1. transition state for the gas-phase protolysis reaction Ti(OH)2I2 + H2O → Ti(OH)3I + HI, on the S = 0 spin surface: ωB97X-D3(BJ) Ti-I distance (breaking bond) 3.64 angstrom, order of the breaking titanium-iodine bond from Mayer analysis 0.16, H-O distance (breaking bond) 1.29 angstrom, order of the breaking hydrogen-oxygen bond from Mayer analysis 0.33, forming Ti–O bond length 1.91 angstrom, Mayer bond order of the forming Ti-O bond 0.74